Computed values

- Bi1 Te2 Tl1, thin (11-20)-oriented layer, ~11 Å thick, outermost Bi replaced by Sb: DFT (PBEsol) vacuum work function 4.39 eV